Calculated properties

Crystal	Space group	Method	Formation enthalpy [eV atom⁻¹]
CuC10N2H6I4Br2	P-1	r2SCAN+rVV10	0.1